Computed values

Task: estimate the PBEsol result for neutral Si on the Ge site (SiGe) (site 2 of 2) in Ge2SiN4 (#9) (28-atom supercell).
Answer: computed largest energy gap near the Fermi level 2.357 eV and computed E_gap (HOMO-LUMO) 2.357 eV